Calculated properties

HfSbTe4 (C2/m), sheet, 1 layer by HSE06+D3(BJ) => workfunction 5.40 eV